Calculated properties

| Compound | Space group | System | Functional | Result |
|---|---|---|---|---|
| GaB2NP2 | P3m1 | - | DFT-PBEsol | orientationally averaged effective hole mass (harmonic average) 0.373 m₀; polycrystalline shear modulus in the Voigt-Reuss-Hill approximation 131.8 GPa; Young's modulus (Voigt–Reuss–Hill average) 313.1 GPa; C11 367.8 GPa; C12 70.69 GPa |
| NiWO4 | #13 | (010) plane strained biaxially by +2%, remaining dimensions unchanged | DFT-HSE06 | photon energy at which the absorption coefficient reaches 10 μm⁻¹ 4.536 eV; reflectance (589 nm) 16.00 %; refractive index at a wavelength of 589 nm 2.333; extinction coefficient k at 589 nm 0.000; refractive index at a wavelength of 193 nm 2.320; extinction coefficient k at 193 nm 1.469 |
| BeHgZn2Se4 | #160 | - | DFT-PBEsol | K0 62 GPa |
| C3H5N3O8 | #36 | ε_biax = -0.5% in the (001) plane | revPBE0 | calculated smallest valence-to-conduction band gap at the same k-point 6.448 eV |
| CdCu2I4 | #121 | - | GFN1-xTB (tight binding) | orientationally averaged effective hole mass (harmonic average) 0.853 m₀; polycrystalline shear modulus in the Voigt-Reuss-Hill approximation 10.93 GPa; Young's modulus (Voigt–Reuss–Hill average) 27.65 GPa; C11 29.13 GPa; C12 16.78 GPa |
| Mg2GaN | #166 | - | DFT (LDA) | lowest Γ-point phonon frequency excluding acoustic modes (imaginary reported as negative) 58.09 cm⁻¹ |
| MgCd3S3Te | #156 | - | DFT-r2SCAN | volume per atom 27.0 A^3/atom |
| TaPd | #129 | - | rSCAN | calculated bandgap 0.00 eV |